{"compound": "ordered Hf0.5Zr0.5PF", "system": "2D form", "method": "PBE", "calculated band gap [eV]": 0.9}
{"compound": "GaAl4Sb5", "space_group": "Imm2", "system": "-2.25% biaxial strain in the (010) plane", "lab value": "Al0.8Ga0.2Sb (alloy, F-43m): band gap 1.49 eV (300 K, cast ingot, p-type 8.6e17 to 2.8e18 cm-3, optical)", "method": "PBEsol", "calculated band gap [eV]": 0.7}